Calculated properties

wurtz-stannite Cu2HgSiSe4, Mg_Cu, under the most favorable growth conditions for the defect | r²SCAN with HSE06 band edges | formation energy for EF in the middle of the band gap 0.44 eV